Simulation summary

Ru(0001), with a quarter layer of O in hcp hollows (2×2), surface Ru atom (bonded to 9 Ru, and to Cl of the adsorbate; 1.2 Å below the adsorbate-free surface's top heavy atom; one of 3 alike) beside reacted SiCl4 (split into Cl2Si (on O and Ru) and 2 × Cl (on Ru)), coverage 0.99 per nm² by r2SCAN ΔSCF on r2SCAN+rVV10 geometries (remark: its lab check passed, but had no case like this; other products may be lower) -> core-level Ru 3d5/2 binding energy (from the Fermi level, calibrated to one measured line) 279.69 eV, core-level Ru 3d5/2 binding-energy shift (relative to the substrate's own line) -0.31 eV, initial-state part of the Ru 3d5/2 shift (relative to the substrate's own line) -0.22 eV, final-state (screening) part of the Ru 3d5/2 shift (relative to the substrate's own line) -0.09 eV
bare TiN(100), reaction RuO4 → RuO3* + O* at a full inhibitor layer of ethanol (bound by EtOH → C2H5O* + ½ H2; 6.7 per nm²), 1.78 nm² cell, gas at 10 Pa by transition-state theory on optB88-vdW//r2SCAN+rVV10 (remark: not checked against measurements; a higher saddle may lie on the way; a surface atom is drawn up, over an unknown barrier; from a constrained structure, not a true saddle; with estimated vibrations) -> log10 of the reverse rate constant in s⁻¹ (250 °C) 5.8, log10 of the reaction probability per collision (250 °C) 0.0
β-Si3N4, nitrogen–silicon divacancy (V_N–V_Si), on N bonded to 3 Si at 1.73 Å on average, magnetization 1 μB per cell at charge -2 and 0 μB per cell at charge -3 by HISS (remark: one charge is never the lowest (negative U)) -> mass-weighted displacement ΔQ between the charge states (-2/-3) 1.31 amu^½ Å, largest displacement of an atom between the charge states (-2/-3) 0.14 Å
bare Pnma-NiSi(010) (shortest cell edge along b), As atom (bonded to 3 H, and to Ni of the surface) of intact adsorbed AsH3, areal coverage of 0.89 per square nanometer by r2SCAN ΔSCF on r2SCAN+rVV10 geometries (remark: its lab check passed, but had no case like this; the thin slab distorts; the surface is metastable, as it has a lower form; its calibration, in a metal, may not carry over; at best metastable, as a reacted form is lower) -> core-level As 3d5/2 binding energy (from the Fermi level, calibrated to one measured line) 42.66 eV
amorphous SiO2 with 4.1 OH per nm², etch step (*O)2Si(OH)2 + HF(g) → (*O)SiF(OH)2 + *OH (HF breaking the Si-O back bond, with a neighbouring group of the surface as the proton's relay), at a site where one Si atom starts bonded to O at 1.60, O at 1.63, O at 1.64, O at 1.64 Å, 1.45 nm² cell by r2SCAN+rVV10 (remark: one patch of a glass that a learned potential made; one site of one small amorphous model; the surface is metastable, as it has a lower form) -> Si-F distance at the transition state (a bond that the reaction forms) 1.62 Å, O-H distance at the transition state (a bond that the reaction forms, shorter of two) 1.01 Å, O-H distance at the transition state (a bond that the reaction forms, longer of two) 2.88 Å, F-H distance at the transition state (a bond that the reaction breaks) 1.57 Å, O-H distance at the transition state (a bond that the reaction breaks) 0.98 Å, Si-O distance at the transition state (a bond that the reaction breaks) 2.71 Å
Mo in Im-3m, Y on Mo's site at the top of the slip by 1/2[11-1] on (112) by DFT (r2SCAN) (remark: not checked against measurements) -> segregation energy (on the site nearest the fault plane, negative if bound) -0.996 eV
gaseous CF3CH2I⁻, doublet, anion of: 1,1,1-trifluoro-2-iodoethane by ωB97X-D3(BJ) -> least positive Hirshfeld charge on one F atom -0.15 e, most positive Hirshfeld charge on one F atom -0.11 e, Hirshfeld charge on the C atom that bears no H 0.16 e, Hirshfeld charge on the CH2 group -0.14 e, Hirshfeld charge on the I atom -0.65 e, lowest Hirshfeld spin population on one F atom 0.01
amorphous 2:1:1 indium-gallium-zinc oxide, Ga atom (bonded to 4 O; 3.15 Å from the defect) at an O vacancy (charge 0; the missing O was bonded to 1 In, 1 Ga and 1 Zn; nearest metals Ga at 1.5 Å, In at 1.7 Å, Zn at 2.0 Å, Ga at 3.1 Å and Zn at 3.5 Å) by DFT (r2SCAN) (remark: not checked against measurements; a learned potential made the glass; with the core hole its sign may differ) -> initial-state Ga 1s binding-energy shift (relative to its element's mean in the defect-free film) 0.23 eV, initial-state Ga 1s binding-energy shift (relative to the same atom without the defect) -0.01 eV